Computed values

At the PBEsol level, Pt$_3$Zn$_2$ intermetallic in P4/mmm shows a volume of 14.2 Å³ per atom.

At the PBEsol level, Sc on the Pt site in L12 VPt$_3$ (1 in 24) shows a substitution energy of -1.05 eV.